Compound  Symmetry  System  Functional  Remark  Result
FeTi₂S₄  #227  P = 4 GPa  optB88-vdW  -  calculated bandgap 0.0 eV
tetragonal Pt₂Si  -  (100) biaxial strain, ε = +1.2%  r2SCAN  -  density of states within about 0.2 eV of the Fermi energy 0.233 states/eV per atom; Fermi velocity averaged over the Fermi surface 11.44 10⁵ m/s; strain energy per atom 3.439 meV per atom; half-trace of the in-plane stress tensor (compression negative) 2.824 GPa
AgAlO₂  #33  (001) biaxial strain, ε = +1%  GLLB-SC  -  calculated minimum direct band gap 2.599 eV
MnHg₃Se₄  #215  (111) biaxial strain, ε = -0.5%  r2SCAN+rVV10  -  atomic volume 28 A^3/atom
C₂H₆N₄Se₂  #14  P = 3 GPa  HSE06+D3  doubtful: two programs disagree under rVV10  unit-cell edge length a 6.275 angstrom; cell parameter along the b axis 4.364 angstrom; cell length c 11.53 angstrom
AuPbSeF  #129  in the AgPbSeF lattice  r2SCAN  -  bulk modulus 66 GPa
Y₄PtGa₃  #44  P = 1 GPa  PBEsol  -  calculated bandgap 0.0 eV
V₁₂Cr₂SiGe  #202  -  PET-OMat-S (machine-learned potential)  -  polycrystalline shear modulus in the Voigt-Reuss-Hill approximation 77.43 GPa; VRH-averaged elastic modulus E 205.0 GPa; elastic stiffness coefficient c11 315.6 GPa; elastic stiffness coefficient c12 133.2 GPa; elastic stiffness coefficient c44 69.40 GPa; VRH Poisson's ratio 0.324